formula; space group; method; result
O5 Pb1 Ti2; Pmmn; r2SCAN; "average on-site force constant of Pb 83 N/m; average on-site force constant of Ti 468 N/m; average on-site force constant of O 204 N/m"
B1 Co2 Fe1; Pnma; r2SCAN; "average on-site force constant of Fe 165 N/m; average on-site force constant of Co 201 N/m; average on-site force constant of B 172 N/m"